With hybrid DFT (HSE06), we obtain for SrCaZn$_2$Ge$_2$ in P-3m1, no. 164 a calculated E$_g$ of 0.00 eV.